Q: What does r2SCAN meta-GGA give for rhombohedral C2CaO6Rb2 (space group R-3m)?
A: The ρ_calc is 3.41 g cm⁻³ and the cohesive energy Ec is 5.42 eV per atom.

Q: What does r2SCAN meta-GGA give for monoclinic Cs2I4Mn (space group P21/m)?
A: The ρ_calc is 3.99 g cm⁻³, the signed distance to the hull of all other phases (positive above) is -9 meV/atom and the cohesive energy Ec is 2.79 eV per atom.

Q: What does r2SCAN meta-GGA give for tetragonal IrO2Rb3 (space group P42/mnm)?
A: The ρ_calc is 5.21 g cm⁻³, the signed distance to the hull of all other phases (positive above) is 17 meV/atom and the cohesive energy Ec is 3.53 eV per atom.

Task: estimate the r2SCAN meta-GGA result for Li4Zn2GeSi (space group P-6m2).
Answer: ρ_calc 3.39 g cm⁻³, signed distance to the hull of all other phases (positive above) 0 meV/atom, cohesive energy Ec 2.58 eV per atom and DOS at the Fermi level 0.08 per eV per atom

Q: What does r2SCAN+rVV10 give for cubic STe3Zn4 (space group P-43m)?
A: The ρ_calc is 5.45 g cm⁻³, the signed distance to the hull of all other phases (positive above) is 45 meV/atom and the cohesive energy Ec is 2.76 eV per atom.

Q: What does r2SCAN meta-GGA give for Cs4CuO4 (space group C2/m)?
A: The ρ_calc is 5.14 g cm⁻³, the signed distance to the hull of all other phases (positive above) is 64 meV/atom and the cohesive energy Ec is 3.09 eV per atom.

Task: estimate the GGA-PBE result for CeCoSi (space group P4/nmm).
Answer: ρ_calc 6.88 g cm⁻³, signed distance to the hull of all other phases (positive above) 6 meV/atom, cohesive energy Ec 5.31 eV per atom and DOS at the Fermi level 1.44 per eV per atom

Q: What does r2SCAN meta-GGA give for rhombohedral Hg2Li4Mg3 (space group R3)?
A: The ρ_calc is 4.88 g cm⁻³, the cohesive energy Ec is 1.59 eV per atom and the DOS at the Fermi level is 0.29 per eV per atom.

Task: estimate the r2SCAN+rVV10 result for rhombohedral F12K2Ra2V3 (space group R-3m).
Answer: ρ_calc 5.48 g cm⁻³, signed distance to the hull of all other phases (positive above) -6 meV/atom and cohesive energy Ec 5.05 eV per atom

Task: estimate the r2SCAN meta-GGA result for orthorhombic B6Ca3Ir8 (space group Fmmm).
Answer: ρ_calc 12.37 g cm⁻³, cohesive energy Ec 6.61 eV per atom and DOS at the Fermi level 0.19 per eV per atom

Q: What does r2SCAN+rVV10 give for Bi4Te2O9Br2 (space group P4mm)?
A: The ρ_calc is 8.20 g cm⁻³, the signed distance to the hull of all other phases (positive above) is 26 meV/atom and the cohesive energy Ec is 3.84 eV per atom.

Q: What does r2SCAN meta-GGA give for cubic LuOs2Ta (space group Fm-3m)?
A: The ρ_calc is 18.11 g cm⁻³, the signed distance to the hull of all other phases (positive above) is 45 meV/atom, the cohesive energy Ec is 7.56 eV per atom and the DOS at the Fermi level is 0.11 per eV per atom.